First-principles data

crystal; space group; system; method; remark; result
Na₂Li₂ZrSO₃; Cm; -; hybrid DFT (HSE06); -; "density 3.167 g/cm³; mean distance to the nearest neighbour 2.088 Å; lattice constant a 11.28 Å; lattice constant b 3.319 Å; lattice constant c 8.092 Å; β of the conventional cell 126.9 °"
Ga3Al2B3P8; P222; Si substituting for Ga (site 2 of 2), 1 in 6; DFT (LDA); doubtful: it includes the strain energy of another functional's geometry; substitution energy 0.8 eV
In₄AlSb₅; I4̄m2; (100) slab, thickness t = 9.1 Å; BEEF-vdW; -; ionization energy 4.8 eV
VMoRu; P4/nmm; (110) slab, thickness t = 8.5 Å; DFT (r2SCAN); -; density of states within about 0.2 eV of the Fermi level 0.849 states/eV per atom
Fe₄CoPd₂Ni; P4mm; (110) slab, thickness t = 9.4 Å; DFT (PBEsol); -; "density of states within about 0.2 eV of the Fermi level 0.895 states/eV per atom; spin polarisation near the Fermi level -64.51 %; largest spin moment on one atom 3.167 μB"
Hf₃Zr₃GaSb₂; P6̄2m; -; DFT (PBEsol); -; lowest optical phonon at the zone centre (negative if imaginary) 88.02 cm⁻¹
Bi₂Sb₂Ga₂Te₉; C2/m; -; DFT (LDA); -; density of states within about 0.4 eV of the Fermi level 0.267 states/eV per atom
Zr4NS; -; (110) film, about 8 Å thick ({100} on the underlying tetragonal axes), with Se for the outermost S; DFT (r2SCAN); -; density of states within about 0.2 eV of the Fermi level 0.926 states/eV per atom
Sr₂MgSb₂; Cmc2₁; -; SOGGA; -; hole mass (harmonic mean over directions) 0.269 m_e
strontium arsenide; P3̄m1; (0001) slab, thickness t = 13.5 Å; WC; -; ionization energy 2.3 eV
Zr₃TiPd₁₂; P3̄m1; -; rev-vdW-DF2; doubtful: it includes the strain energy of another functional's geometry; energy of mixing from TiPd3 and ZrPd3 in the P63/mmc structure 6.156 meV/atom
InGa₇P₂As₆; P1; neutral Ga-on-P antisite (GaP) (site 2 of 2), supercell size: 32 atoms, reference: pure elements; r2SCAN+SOC; doubtful: it includes the strain energy of another functional's geometry; formation energy 2.2 eV
Cs₂Ca₂H₂Cl₃F; Fmmm; -; PET-MAD-S 1.6 (machine-learned potential); -; bulk modulus 30 GPa
SrCaSn₂Te₄; P2/m; neutral Sn monovacancy (VSn) (site 1 of 2), supercell size: 32 atoms, reference: pure elements; hybrid DFT (HSE06); doubtful: it includes the strain energy of another functional's geometry; formation energy 1.9 eV
magnesium orthosilicate; P3̄m1; Cu replacing Mg (CuMg) (site 2 of 2), 1/12 substitution; hybrid DFT (HSE06); -; substitution energy 4.7 eV
Ba₂AuGa₃Al₄; P4̄m2; neutral Al-on-Ga antisite (AlGa) (4-fold site), supercell size: 30 atoms, reference: pure elements; DFT (r2SCAN); -; formation energy 0.2 eV